Within r2SCAN, Fe2CrGe (space group F-43m) is found to have a λ_dip (reflectance) of 480 nm and a reflectance at the dip minimum of 44 %. Within r2SCAN, BaCuF₆ (space group P-1, #2) is found to have an electric field gradient Vzz at Ba of 6.31 ×10²¹ V/m², an EFG asymmetry parameter η at the Ba site of 0.72, a Ba quadrupolar coupling magnitude of 36.0 MHz, a frequency of the uppermost Ba NQR line of 19.5 MHz, an electric field gradient Vzz at Cu of -13.7 ×10²¹ V/m² and an EFG asymmetry parameter η at the Cu site of 0.03.